Calculations on Cd3MgSb8 [C222] (temperature: 600, bands: hse06, carriers: holes, doping: 19) with strained cells' levels (r²SCAN, without spin-orbit coupling) yield a DP constant for holes of 1.0 eV.
With strained cells' levels (r²SCAN, without spin-orbit coupling), we obtain for Sn4GaTlRb2 [Cc] (temperature: 600, bands: hse06, carriers: holes, doping: 19) a DP constant for holes of 1.7 eV.
Calculations on Sn2PbGeTe4 [Cm] (temperature: 600, bands: hse06, carriers: holes, doping: 19) with strained cells' levels (r²SCAN, without spin-orbit coupling) yield a DP constant for holes of 4.0 eV.
With strained cells' levels (r²SCAN, without spin-orbit coupling), we obtain for La3Au3Bi4 [I-43d] (temperature: 900, bands: hse06, carriers: holes, doping: 19) a DP constant for holes of 1.0 eV.
With strained cells' levels (r²SCAN, without spin-orbit coupling), we obtain for MgZnAsI [P-3m1] (temperature: 900, bands: hse06, carriers: holes, doping: 19) a DP constant for holes of 1.9 eV.
Calculations on Y3NTe3 [P21/c] with strained cells' levels (r²SCAN, without spin-orbit coupling) yield a DP constant for holes of 1.0 eV.
With strained cells' levels (r²SCAN, without spin-orbit coupling), we obtain for ScAgSe2 [P-3m1] a DP constant for holes of 2.1 eV.
With strained cells' levels (r²SCAN, without spin-orbit coupling), we obtain for BeCd4Se5 [I-4] a DP constant for holes of 1.5 eV.
Calculations on Pb4Te3S [R-3m] (temperature: 600, bands: hse06, carriers: holes, doping: 19) with strained cells' levels (r²SCAN, without spin-orbit coupling) yield a DP constant for holes of 3.6 eV.
Calculations on Sn5TeS4 [Cmc21] with strained cells' levels (r²SCAN, without spin-orbit coupling) yield a DP constant for holes of 1.5 eV.
With strained cells' levels (r²SCAN, without spin-orbit coupling), we obtain for CuAg3Si2Te6 [P1] (temperature: 300, bands: hse06, carriers: holes, doping: 19) a DP constant for holes of 2.2 eV.
Calculations on TiZnCu2Te4 [P-42m] (temperature: 600, bands: hse06, carriers: holes, doping: 19) with strained cells' levels (r²SCAN, without spin-orbit coupling) yield a DP constant for holes of 1.2 eV.